| compound | symmetry | case | functional | remark | result |
|---|---|---|---|---|---|
| In₃Al₃P₂Sb₄ | P3m1, #156 | at 1 GPa | MACE-MPA-0 (machine-learned potential) | - | cell volume per atom 29 Å³/atom |
| SrCaHfSnO₆ | F-43m, #216 | - | SevenNet-l3i5 (machine-learned potential) | - | formation enthalpy -2.7 eV atom⁻¹ |
| ReTe₂ | R3m, #160 | - | DFT (PBE) | doubtful: it includes the strain energy of another functional's geometry | formation enthalpy 0.3 eV atom⁻¹ |
| Sc₃InN₄ | R-3m, #166 | +2.4% [0001] uniaxial strain | DFT (PBEsol) | - | lattice parameter a 3.193 Å; lattice parameter c 31.84 Å; ρ 5.417 g/cc; mean nearest-neighbor separation 2.257 Å; shortest Sc–X distance (X in the first shell) 2.238 Å; distance from Sc to its farthest first-shell neighbor 2.267 Å |
| Tl3ClBr2 | P-6m2 | +1.2% biaxial strain in the (0001) plane | rSCAN | - | hole eff. mass (directional harmonic avg.) 0.449 m_0 |
| Ta3Al3C5 | P63/mmc | at 5 GPa | WC | - | N(E) within ~0.4 eV of EF 0.250 states/eV per atom |
| Mn₂GaAlSn₂ | P4mm, #99 | - | MACE-MPA-0 (machine-learned potential) | - | elastic tensor component C44 41.05 GPa; ν_VRH 0.253; isotropic aggregate VP 4.142 km s⁻¹; transverse wave speed cT in a polycrystalline solid 2.382 km s⁻¹; Debye temperature (elastic) 301.5 K |
| ScZnAlO4 | R3m | -3.6% biaxial strain in the (0001) plane, other dimensions held | DFT (PBEsol) | - | mean nearest-neighbor separation 1.880 Å; shortest Zn–X distance (X in the first shell) 1.899 Å; distance from Zn to its farthest first-shell neighbor 1.926 Å |
| Al₂AsSb | P3m1, #156 | (0001)-plane biaxial strain: -2% | DFT (PBEsol) | without LO-TO splitting | ω_max(Γ) 364 cm^-1 |
| Cr2AsBr2I | Pmm2 | - | DFT-LDA | - | formation enthalpy -0.5 eV atom⁻¹ |
| WMoSe₄ | P-3m1, #164 | at 1.5 GPa | rev-vdW-DF2 | - | electron band mass 0.53 m_0 |
| Nb₄WC₂N₃ | P-6m2, #187 | - | MACE-MPA-0 (machine-learned potential) | - | cell volume per atom 11 Å³/atom |
| CrTiCN | Cm, #8 | - | DFT (PBEsol) | - | cell volume per atom 9 Å³/atom |
| CaNi₂Si₂ | I4/mmm, #139 | at 6 GPa | DFT-LDA | - | cell volume per atom 14 Å³/atom |
| Ga₄TeSe₂S | P3m1, #156 | - | MACE-MPA-0+D3(BJ) (machine-learned potential) | without LO-TO splitting | ω_max(Γ) 299 cm^-1 |
| OsIrS₄ | P2/m, #10 | - | r2SCAN meta-GGA | - | calculated E_gap 0.0 eV |